Computed values

At the WC level, Sc3RuRh2 (P-3m1) (remark: doubtful: it includes the strain energy of another functional's geometry) shows an alloy formation enthalpy from the Pm-3m parent compounds ScRh and ScRu of -34.08 meV atom⁻¹.